Simulation summary

wurtzite CoO(0001) with 5.7 bridging OH per nm² (a model of cobalt's native oxide) versus amorphous SiO₂ with 4.1 OH per nm², initial uptake of (1-ethyl-1,4-cyclohexadiene)(ethylbenzene)ruthenium with no inhibitor, 10 Pa precursor partial pressure / transition-state theory on optB88-vdW//r2SCAN+rVV10 (no better than guessing on published processes) (remark: r2SCAN+rVV10 missed its lab check on sticking probabilities; first steps on ideal surfaces, not a film's selectivity; one patch of a glass that a learned potential made; the limits are for a further step that takes 1 s or no time; the reference surface relaxed to a lower form; the slab has a lower form; this approach missed its lab check on selectivity; this method nearly closes the oxide's gap; uptake on SiO2 is rough; uptake on oxidised Co may be too low) / lower limit of log10 of the uptake rate on oxidised Co over that on SiO₂ at 250 °C: -4.8 / lower limit of log10 of the uptake rate on oxidised Co over that on SiO₂ at 350 °C: -4.8 / upper limit of log10 of the uptake rate on oxidized Co over that on SiO₂ at 250 °C: -0.2 / upper limit of log10 of the uptake rate on oxidized Co over that on SiO₂ at 350 °C: 1.1